First-principles data

Task: estimate the r²SCAN on r²SCAN+rVV10 geometries result for a surface Mo atom (bonded to 2 O and 10 Mo, and to F of the adsorbate; 1.1 Å below the adsorbate-free surface's top heavy atom; one of 3 alike) beside reacted SF6 (split into F3S (on O) and 3 × F (on Mo)) on Mo(110) with half a monolayer of O adsorbed at three-fold hollows in a (2×1) pattern (adsorbate coverage of 0.89 per nm²) (remark: other products may be lower).
Answer: Bader charge of Mo (ground state) 0.86 e, Bader charge of Mo (with the core hole, counting its charge) 0.39 e and range of the initial-state Mo 3d5/2 shifts over the like atoms (highest less lowest) 0.10 eV

Q: What does r²SCAN on r²SCAN+rVV10 geometries give for a Mo atom (in Cl2HMoOS; bonded to O, 2 Cl and S, and to O of the surface) of the adsorbed product of the step O-MoOCl3* + H2S → O-MoOCl2(SH)* + HCl (earlier: MoOCl4 binds at O-H and loses Cl as HCl) on hydroxylated α-cristobalite SiO2(101) (single silanols, 4.9 OH/nm²) (adsorbate coverage of 0.61 per nm²) (remark: the product may have lower forms; less sure, as electrons probably drifted into a level that the hole pulls down)?
A: The Bader charge of Mo (with the core hole, counting its charge) is 2.05 e and the adsorbate's gain of Bader electrons with the core hole (which overstates the charge transfer) is 0.36.

Q: What does r²SCAN+rVV10 give for single Mo atom on freestanding 1H-MoS2 monolayer with one S vacancy in the top S layer (adsorbed state for incidence from below)?
A: The Bader charge of Mo is 0.91 e, the Hirshfeld moment of Mo is 3.70 μB, the net spin moment is 4 μB, the shortest Mo-S distance is 2.41 Å and the shortest Mo-Mo distance is 2.90 Å.

Q: What does r²SCAN give for sulfur-site oxygen (O_S) in molybdenite (molybdenum disulphide) (P63/mmc) (2H polytype, at the measured lattice, charge 0, atom: Mo with 1 O at 2.07 Å and 5 S at 2.39 to 2.41 Å, 2.1 Å from the defect)?
A: The Bader charge of Mo (ground state) is 1.39 e and the change in the Bader charge of Mo (from the perfect crystal) is 0.13 e.